[LDA] nickel disilicide in Fm-3m (remark: without LO-TO splitting): highest phonon wavenumber at q = 0 (without LO–TO splitting) = 336 cm⁻¹